Computed values

compound; space group; system; observed; theory; result
H2Si2O3; P6mm; -; H2Si2O3 (R-3): density 1.88 g/cm³ (293 K); r2SCAN+rVV10; "density 1.60 g/cm3; E_hull (compound itself excluded from the hull) 64 meV/atom; atomisation energy per atom 5.17 eV/atom"
LiCuAl₂Si; #160; non-spin-polarized; -; DFT-r2SCAN; "density 2.65 g/cm3; atomisation energy per atom 3.27 eV/atom; DOS(E_F) 0.28 per eV per atom"
LiWN₂; #194; -; -; DFT-r2SCAN; "density 9.46 g/cm3; E_hull (compound itself excluded from the hull) 108 meV/atom; atomisation energy per atom 5.47 eV/atom; DOS(E_F) 0.44 per eV per atom"
Sr₃CaNb₂O₉; #165; -; -; DFT-r2SCAN; "density 5.06 g/cm3; E_hull (compound itself excluded from the hull) 11 meV/atom; atomisation energy per atom 6.29 eV/atom"
K2Cu3S3; P-62m; -; -; DFT-r2SCAN; "density 3.18 g/cm3; E_hull (compound itself excluded from the hull) 52 meV/atom; atomisation energy per atom 3.51 eV/atom; DOS(E_F) 0.22 per eV per atom"
Ge₂BrCl₇; #6; -; -; rev-vdW-DF2; "density 2.59 g/cm3; E_hull (compound itself excluded from the hull) 19 meV/atom"
Ra₂GeO₄; #62; -; -; DFT-r2SCAN; "density 7.71 g/cm3; E_hull (compound itself excluded from the hull) -74 meV/atom; atomisation energy per atom 5.22 eV/atom"
CsSb2Br7; Fmm2; -; -; r2SCAN+rVV10; "density 4.29 g/cm3; atomisation energy per atom 2.62 eV/atom"